First-principles data

crystal, symmetry, case, method, result
trigonal BiPt2Te3(0001), "P-3m1, No. 164", slab: large, r2SCAN, r²SCAN ΔE_ads(C) 4.81 eV; DFT-r2SCAN CH3 adsorption energy 0.97 eV; E_ads(C) − E_ads(CH3) (r²SCAN) 3.84 eV
Ca2CuAu2, C2/c, "(010) surface, slab: large", r2SCAN, r²SCAN ΔE_ads(C) 3.47 eV
trigonal Ta8C7(0001), "P-3m1, No. 164", -, r2SCAN, r²SCAN ΔE_ads(C) 1.27 eV
monoclinic Pt2AsTe3(001), "C2/m, No. 12", slab: large, r2SCAN, r²SCAN ΔE_ads(C) 4.60 eV; DFT-r2SCAN CH3 adsorption energy 0.20 eV; E_ads(C) − E_ads(CH3) (r²SCAN) 4.40 eV